We ran HSE06 hybrid DFT on Sb at the Si position (SbSi) in alpha-quartz SiO₂ (P3₂21, #154) (charge 0, spin 1/2, about C1 symmetry, nucleus: O with 1 Si at 1.63 Å and 1 Sb at 1.99 Å, 1.99 Å from the atom with the most spin) and found that its principal ¹⁷O hyperfine value (smallest in size) is -48.4 MHz, its principal ¹⁷O hyperfine value (middle in size) is -48.7 MHz, its principal ¹⁷O hyperfine value (largest in size) is -178 MHz and its core-polarization part of the isotropic ¹⁷O hyperfine coupling is 35.4 MHz.